{"compound": "non-crystalline InGaZnO₄ formed by cooling at 3 kelvin per picosecond", "system": "O atom (bonded to 2 In and 1 Ga; to 2 In and 2 Ga without the defect; 2.38 Å from the defect) at an O vacancy (charge +2; the missing O was bonded to 2 In, 1 Ga and 1 Zn; nearest metals Zn at 2.0 Å, In at 2.4 Å, Ga at 2.6 Å, In at 2.8 Å and Zn at 3.2 Å)", "method": "LAK on r2SCAN geometries", "remark": "such values missed their lab check; a learned potential made the glass; the sign means little, as η is near 1", "¹⁷O QCC (C_Q) [MHz]": -3.63}